DFT results

Q: What does r2SCAN meta-GGA give for AlInBa [#62]?
A: The imaginary part of the dielectric constant due to interband transitions at 3 eV is 17 and the imaginary part of the dielectric constant due to interband transitions at 5 eV is 3.7.

Q: What does r2SCAN meta-GGA give for ordered W0.25Mo0.75 [#225]?
A: The imaginary part of the dielectric constant due to interband transitions at 3 eV is 25 and the imaginary part of the dielectric constant due to interband transitions at 5 eV is 28.

Q: What does r2SCAN meta-GGA give for Ti8Sb [#139]?
A: The imaginary part of the dielectric constant due to interband transitions at 3 eV is 17 and the imaginary part of the dielectric constant due to interband transitions at 5 eV is 5.9.

Task: estimate the r2SCAN meta-GGA result for Ga8PtZr2 [#123].
Answer: imaginary part of the dielectric constant due to interband transitions at 3 eV 19 and imaginary part of the dielectric constant due to interband transitions at 5 eV 11